[r2SCAN+U] Rb2NpO4 (I4/mmm): ρ = 6.01 g/cm^3
[r²SCAN] Ag8Sn3 (#12): ρ = 9.62 g/cm^3, signed distance to the hull of all other phases (positive above) = 54 meV/atom, cohesive energy Ec = 2.92 eV atom⁻¹, Fermi-level density of states = 0.32 per eV per atom
[r2SCAN+rVV10] PbTiO4 (#88): ρ = 7.73 g/cm^3, signed distance to the hull of all other phases (positive above) = 80 meV/atom, cohesive energy Ec = 5.36 eV atom⁻¹
[r2SCAN+rVV10] BaAl2O4 (#182): ρ = 4.11 g/cm^3, signed distance to the hull of all other phases (positive above) = -13 meV/atom, cohesive energy Ec = 6.38 eV atom⁻¹ [experimental value: BaAl2O4 (P63): density = 3.99 g/cm³]